Simulation summary

Formula & Space group & Case & Theory & Specific surface energy [J/m²] \\
\hline
Cu15Zn8GeS24 & P3m1 & (10-13) surface & r²SCAN & 0.55 \\
LuBO₃ (112) & #74 & - & r²SCAN & 0.05 \\
ordered CdSe₀.₂₅S₀.₇₅ (103) & #121 & - & r²SCAN & 0.61 \\
CuAgP₄ (100) & #2 & - & r²SCAN & 0.42 \\
MgSi (102̄) & #11 & - & r²SCAN & 0.82 \\
half-Heusler TaCoSn (100) & #216 & spin-paired calculation & r²SCAN+rVV10 & 2.78 \\
LaO₂ (211) & #139 & - & r²SCAN & 0.10 \\
La₂Lu(BO₃)₃ (100) & #14 & - & r²SCAN & 0.96 \\